Simulation summary

compound & case & functional & remark & result \\
\hline
antipolar o-HfO2 (001) film (Pbca, freestanding, 6 cation layers thick) & indexed on a 10.0 × 5.2 × 5.0 Å cell, bare, doped with 2 N for O and 1 O vacancy per 52 Å² cell, dopants in the outermost cation layer & r2SCAN+rVV10 & not checked against measurements & mean number of cations bound to N 4; mean bond length of N 2.115 Å; mean Bader charge of N -1.67 e; shortest distance from N to N 2.65 Å; shortest distance from N to O vacancy 2.02 Å; mean change in the bond vectors far from the dopants 0.00 Å \\
a free-standing (001) film of 6 cation layers cut from monoclinic (P21/c) ZrO2 & 2×1 cell, bare, doped with 2 N for O and 1 O vacancy per 54 Å² cell, dopants in the middle layers & r2SCAN+rVV10 & not checked against measurements; the doped film is only metastable & mean number of cations bound to N 4; mean bond length of N 2.170 Å; mean Bader charge of N -1.69 e; shortest distance from N to O vacancy 4.02 Å; shortest distance from N to N 5.59 Å; shortest distance from O vacancy to N 2.23 Å \\